CsPbI$_2$Br perovskite (space group P4/mmm) by r2SCAN => harmonic mean of the directional hole effective masses 0.162 m₀
MgSnO$_2$ (magnesium tin oxide) (space group P4mm), same cell size and shape as CdSnO$_2$ by PBEsol+D3 (remark: doubtful) => harmonic mean of the directional hole effective masses 1.045 m₀
Cd$_2$ZnS$_3$ (cadmium zinc sulfide) (space group P3m1) by r2SCAN => harmonic mean of the directional hole effective masses 0.381 m₀
CaCl2-type calcium bromide by PBE+D3(BJ) => harmonic mean of the directional hole effective masses 0.924 m₀